{"formula": "VFe₂S₄", "sg": "Pm, no. 6", "xc": "r2SCAN meta-GGA", "mean nearest-neighbour (NN) distance of vanadium for a coordination number of 8 [angstrom]": 2.477, "mean nearest-neighbour (NN) distance of iron for a coordination number of 8 [angstrom]": 2.411}
{"formula": "Nb₂VCr₂₁", "sg": "C2/m, no. 12", "xc": "r2SCAN meta-GGA", "mean nearest-neighbour (NN) distance of vanadium for a coordination number of 8 [angstrom]": 2.488, "mean nearest-neighbour (NN) distance of niobium for a coordination number of 8 [angstrom]": 2.536}
{"formula": "Nb₄VRu", "sg": "Cmmm, no. 65", "xc": "r2SCAN meta-GGA", "mean nearest-neighbour (NN) distance of vanadium for a coordination number of 8 [angstrom]": 2.739}